Simulation summary

crystal; symmetry; system; theory; remark; result
t-ZrO2:Sr (P42/nmc) with 6.25% Sr on the cation sublattice and 3.12% charge-compensating V_O on the O sublattice; -; Zr30Sr2O62 SQS supercell, one configuration, matched to the polar phase's (111) plane at -2% biaxial strain, own lowest-energy orientation; HSE06 on r2SCAN+rVV10 geometries; not checked against measurements; "HOMO energy relative to the polar Pca2_1 film, anion-aligned -0.05 eV; CBO with respect to the polar Pca21 film, aligned at the anions 0.33 eV"
wurtzite GaN; P63mc; As on N's site next to Ge on Ga's site, charge +1, atom: Ge with 3 N at 1.88 Å and 1 As at 2.24 Å, part of the defect; PBEsol ΔSCF on r2SCAN geometries; such values missed their lab check; Ge 2p core-level shift with respect to Ge_Ga in the +1 charge state -0.35 eV
CoSi2; Fm-3m; Rh migration by the vacancy mechanism, starting from Rh on Si's site and a vacancy of Si, whose lowest pair has Rh moved to Co's site; r²SCAN; "not checked against measurements; an upper bound; a lower path may be missing; activation energies built on it missed their lab check"; "migration barrier in all three dimensions 1.95 eV; highest transition-state energy among the impurity hops, referenced to the ground-state impurity–vacancy complex 1.78 eV"
bare Al(111) surface; -; "Si atom (in Cl5Si2; bonded to 3 Cl and Si) of reacted Si2Cl6 (split into Cl5Si2 (on Al) and Cl (on Al)), adsorbate coverage of 0.91 per nm²"; r2SCAN ΔSCF on r2SCAN+rVV10 geometries; "its lab check passed, but had no case like this; other products may be lower; a charge-transfer final state, so the main line may lie higher"; Si 2p3/2 binding energy (referenced to the Fermi level, calibrated to one measured line) 102.39 eV